Within r2SCAN+rVV10, As4 Cd1 Ga2 Sn1 [I-4] is found to have a net magnetization of 0.00 μ_B/atom.
Bi1 Br4 Li1 [C2/m] was studied in r2SCAN+rVV10, where its net magnetization equals 0.00 μ_B/atom.